First-principles data

WC predicts that CsTaCl₆ (cesium tantalum chloride) in #148 has an electron effective mass m* of 0.91 m0. r2SCAN+rVV10 gives WPbO4 in P213 (on the lattice of WSnO4) an electron effective mass m* of 2.97 m0.